First-principles data

| Crystal | Symmetry | Case | Functional | Result |
|---|---|---|---|---|
| Na$_2$BiTaO$_6$ (11-20) | R3, No. 146 | - | band alignment in G0W0 (on r2SCAN's bands) | G₀W₀ ionisation potential (IP) 7.61 eV; EA (G0W0, most stable surface) 4.53 eV |
| Pt on AO-ended SrTiO3 at +0% strain | - | - | PBEsol | equivalent dead-layer thickness 0.472 Å of SiO₂; Schottky barrier height for electrons 0.297 eV |
| TaO(AsO4) | Pnma | - | r2SCAN meta-GGA | calculated smallest direct band-gap energy E$_g$,dir 3.69 eV |
| CdGa2Se2S2 | C2 | (10-1) surface | HSE06, with the vacuum from r2SCAN+rVV10 | ionization energy of the lowest-energy surface (HSE06) 7.31 eV; HSE06 electron affinity 4.46 eV |